Calculated properties

formula, symmetry, functional, result
ordered AuSb0.5As0.5, "R-3m, #166", r2SCAN, number of electrons in occupied 4s states per As atom 1.9; centroid of the occupied As 4s PDOS (EF = 0) -10.97 eV; number of electrons in occupied 4p states per As atom 3.7; centroid of the occupied As 4p PDOS (EF = 0) -3.55 eV
ordered SrMg0.5Zn1.5Sn2, "P-4m2, #115", r2SCAN, number of electrons in occupied 3d states per Zn atom 10; centroid of the occupied Zn 3d PDOS (EF = 0) -7.85 eV; number of electrons in occupied 5s states per Sn atom 1.7; centroid of the occupied Sn 5s PDOS (EF = 0) -7.57 eV; number of electrons in occupied 5p states per Sn atom 3.8; centroid of the occupied Sn 5p PDOS (EF = 0) -2.67 eV
CrPO4·H2O, C2/c, r2SCAN+U, number of electrons in occupied 2p states per O atom 5.0; band center ε_2p − E_VBM of occupied O states -4.23 eV
CaSb2, "Cmcm, #63", r2SCAN+rVV10, number of electrons in occupied 5s states per Sb atom 1.8; centroid of the occupied Sb 5s PDOS (EF = 0) -9.31 eV; number of electrons in occupied 5p states per Sb atom 3.8; centroid of the occupied Sb 5p PDOS (EF = 0) -2.81 eV
BaAl2O4, "Pnma, #62", r2SCAN, number of electrons in occupied 5p states per Ba atom 5.8; band center ε_5p − E_VBM of occupied Ba states -11.12 eV; number of electrons in occupied 3p states per Al atom 0.7; band center ε_3p − E_VBM of occupied Al states -3.85 eV; number of electrons in occupied 2p states per O atom 5.2; band center ε_2p − E_VBM of occupied O states -2.67 eV
Ba3Fe2Ga2Al2O12, "P21, #4", r2SCAN+U, number of electrons in occupied 4p states per Ga atom 0.8; band center ε_4p − E_VBM of occupied Ga states -3.16 eV; number of electrons in occupied 3p states per Al atom 0.7; band center ε_3p − E_VBM of occupied Al states -2.98 eV; number of electrons in occupied 2p states per O atom 5.2; band center ε_2p − E_VBM of occupied O states -1.97 eV
IrZn3, "I4/mmm, #139", r2SCAN, number of electrons in occupied 5d states per Ir atom 8.7; centroid of the occupied Ir 5d PDOS (EF = 0) -2.78 eV; number of electrons in occupied 3d states per Zn atom 10; centroid of the occupied Zn 3d PDOS (EF = 0) -7.80 eV
C34H35N3O2, "P1, #1", r2SCAN+rVV10, number of electrons in occupied 2p states per N atom 3.5; band center ε_2p − E_VBM of occupied N states -4.69 eV
Ca2TiTaO6, C2/m, r2SCAN+U, number of electrons in occupied 3d states per Ti atom 2.1; band center ε_3d − E_VBM of occupied Ti states -3.71 eV; number of electrons in occupied 5d states per Ta atom 2.4; band center ε_5d − E_VBM of occupied Ta states -6.52 eV; number of electrons in occupied 2p states per O atom 5.1; band center ε_2p − E_VBM of occupied O states -5.02 eV
Co4GaAl3, Pmmm, r2SCAN, number of electrons in occupied 3d states per Co atom 8.1; centroid of the occupied Co 3d PDOS (EF = 0) -2.09 eV; number of electrons in occupied 4s states per Ga atom 1.0; centroid of the occupied Ga 4s PDOS (EF = 0) -8.01 eV; number of electrons in occupied 4p states per Ga atom 2.4; centroid of the occupied Ga 4p PDOS (EF = 0) -4.66 eV
Ti4V3Cr5, "Amm2, #38", r2SCAN, number of electrons in occupied 3d states per Ti atom 2.8; centroid of the occupied Ti 3d PDOS (EF = 0) -1.10 eV; number of electrons in occupied 3d states per V atom 4.0; centroid of the occupied V 3d PDOS (EF = 0) -1.33 eV; number of electrons in occupied 3d states per Cr atom 5.3; centroid of the occupied Cr 3d PDOS (EF = 0) -1.53 eV
V3Mo, "Fm-3m, #225", r2SCAN, number of electrons in occupied 3d states per V atom 3.9; centroid of the occupied V 3d PDOS (EF = 0) -1.47 eV; number of electrons in occupied 4d states per Mo atom 5.5; centroid of the occupied Mo 4d PDOS (EF = 0) -2.19 eV
Pd6PtAu5, Cmmm, r2SCAN, number of electrons in occupied 4d states per Pd atom 9.4; centroid of the occupied Pd 4d PDOS (EF = 0) -2.14 eV; number of electrons in occupied 5d states per Pt atom 9.1; centroid of the occupied Pt 5d PDOS (EF = 0) -2.54 eV; number of electrons in occupied 5d states per Au atom 9.7; centroid of the occupied Au 5d PDOS (EF = 0) -3.99 eV
ordered Y2BiSb0.5As0.5, "P2/m, #10", r2SCAN+rVV10, number of electrons in occupied 4d states per Y atom 1.9; number of electrons in occupied 6s states per Bi atom 1.6; centroid of the occupied Bi 6s PDOS (EF = 0) -10.72 eV; number of electrons in occupied 6p states per Bi atom 3.9; centroid of the occupied Bi 6p PDOS (EF = 0) -2.14 eV; number of electrons in occupied 5s states per Sb atom 1.5
Ni2TiGa, "P63/mmc, #194", r2SCAN, number of electrons in occupied 3d states per Ni atom 8.8; centroid of the occupied Ni 3d PDOS (EF = 0) -2.38 eV; number of electrons in occupied 3d states per Ti atom 2.9; centroid of the occupied Ti 3d PDOS (EF = 0) -2.50 eV; number of electrons in occupied 4s states per Ga atom 1.3; centroid of the occupied Ga 4s PDOS (EF = 0) -7.52 eV
Nb3VGa2C2, "P3m1, #156", r2SCAN, number of electrons in occupied 4p states per Ga atom 2.1; centroid of the occupied Ga 4p PDOS (EF = 0) -3.07 eV; number of electrons in occupied 2p states per C atom 3.2; centroid of the occupied C 2p PDOS (EF = 0) -4.69 eV